inverse Heusler Fe₂CoSi, +2% equibiaxial strain in (001); DFT-r2SCAN; near-Fermi-level density of states (DOS, window half-width ≈ 0.2 eV): 0.533 states/eV per atom; mean magnitude of the group velocity on the Fermi surface: 4.018 10⁵ m/s; spin polarization near the Fermi level: -14.80 %; maximum site-projected spin moment: 2.837 μB; orbital moment m_orb of the most strongly magnetic element: 0.028 μB; energy difference ΔE with respect to the unstrained lattice: 6.820 meV atom⁻¹
trigonal NbTaInC in P3̄m1, No. 164, in the unit cell of NbVInC; DFT-PBEsol; near-Fermi-level density of states (DOS, window half-width ≈ 0.2 eV): 0.383 states/eV per atom; Hill-averaged shear modulus GH: 133.6 GPa; E_VRH: 341.2 GPa; elastic stiffness constant C11: 405.8 GPa; elastic stiffness constant C12: 141.6 GPa; elastic stiffness constant C13: 199.6 GPa